Computed values

formula	space group	case	functional	result
(110)-oriented NbTi2Zn3 surface	P4/mmm	t_film = 6.0 Å	r2SCAN	mean nearest-neighbor separation 2.716 angstrom; distance between the top and bottom atomic planes of the slab 4.021 angstrom; separation of the closest pair of atoms 2.696 angstrom
MoRu6	-	(001) slab, approx. thickness: 12 Å, orientation: {210} (parent cubic basis), substitution: Co for outermost Ru	PBEsol	mean nearest-neighbor separation 2.531 angstrom; thickness d from the bottommost to the topmost atom 10.45 angstrom; distance from a substituted site to the nearest host atom in the film 2.417 angstrom
IrCo5Ni	I4mm	(100) surface, 6.3 Å film	PBEsol	mean nearest-neighbor separation 2.375 angstrom; distance between the top and bottom atomic planes of the slab 5.106 angstrom; separation of the closest pair of atoms 2.314 angstrom
Ti3Ni	-	(001) film, about 8 Å thick, with Pt for the outermost Ni	PBEsol	mean nearest-neighbor separation 2.539 angstrom; thickness d from the bottommost to the topmost atom 6.218 angstrom; distance from a substituted site to the nearest host atom in the film 2.513 angstrom
(010)-oriented CuPS surface	Pnma	t_film = 8.8 Å	r2SCAN	mean nearest-neighbor separation 2.146 angstrom; distance between the top and bottom atomic planes of the slab 7.276 angstrom; separation of the closest pair of atoms 2.075 angstrom
(110)-oriented C3HfTaV surface	I4mm	t_film = 4.4 Å	r2SCAN	mean nearest-neighbor separation 2.094 angstrom; distance between the top and bottom atomic planes of the slab 2.284 angstrom; separation of the closest pair of atoms 1.972 angstrom
(110)-oriented AlCuHfRh surface	F-43m	t_film = 4.4 Å	r2SCAN	mean nearest-neighbor separation 2.530 angstrom; distance between the top and bottom atomic planes of the slab 2.409 angstrom; separation of the closest pair of atoms 2.509 angstrom
(010)-oriented Hf2NiP surface	P21/m	t_film = 7.1 Å	PBEsol	mean nearest-neighbor separation 2.415 angstrom; distance between the top and bottom atomic planes of the slab 5.539 angstrom; separation of the closest pair of atoms 2.277 angstrom